Simulation summary

the RPA on formation and cohesion (on PBEsol's orbitals) gives TiBeSi (Pnma) a RPA cohesive energy of 4.51 eV atom⁻¹.